{"formula": "tetragonal Li3Pt2B", "sg": "#127", "xc": "a learned potential, on a structure that the potential relaxed and DFT didn't", "equilibrium volume V0 from ML force field relaxation only (no DFT relaxation) [Å^3/atom]": 11.55, "MLIP formation energy (MLIP-relaxed structure, no DFT relaxation) [eV per atom]": -0.349, "MLIP energy above competing phases (MLIP-relaxed structure, no DFT relaxation) [meV atom⁻¹]": 119}
{"formula": "triclinic BiPSe2S2", "sg": "#2", "xc": "r2SCAN", "clamped-ion dielectric permittivity ε(∞)": 7.59}
{"formula": "cubic Rb2Te", "xc": "r2SCAN", "calculated Kane energy EP of the lowest direct interband transition [eV]": 4.72}
{"formula": "YBeBr", "sg": "P-3m1", "xc": "r2SCAN+rVV10", "formation energy [eV per atom]": -1.03}
{"formula": "orthorhombic Sb2O3", "sg": "#56", "xc": "HSE06+D3", "magnetic moment [μB per atom]": 0.00}
{"formula": "tetragonal Li5Ir2", "sg": "#127", "xc": "r2SCAN+rVV10", "free-carrier plasma frequency along the direction where it is highest [eV]": 8.37, "difference between the maximum and minimum plasma frequencies [eV]": 6.78}
{"formula": "HgAl2Se4", "sg": "Fd-3m", "xc": "r2SCAN+rVV10", "electron effective mass for density of states calculations [m_0]": 0.07, "lightest principal electron mass [m_0]": 0.08, "heaviest principal electron mass [m_0]": 0.08, "energy of the next band above the CBM at the same k-point, relative to the CBM [eV]": 0.41, "density of states effective mass of holes mdh [m_0]": 4.67, "hole effective mass in the lightest direction [m_0]": 0.55}
{"formula": "triclinic CaP3", "sg": "#2", "xc": "HSE06", "calculated band gap [eV]": 0.28}